{"compound": "monoclinic GaAl₄As₃Sb₂", "space_group": "No. 8", "system": "neutral aluminum interstitial, 30-atom host supercell", "method": "r2SCAN meta-GGA", "largest displacement of a host atom [Å]": 0.258}
{"compound": "orthorhombic CdInGaSe₄", "space_group": "No. 16", "method": "DFT (PBEsol)", "volume per atom [Å³/atom]": 26.9}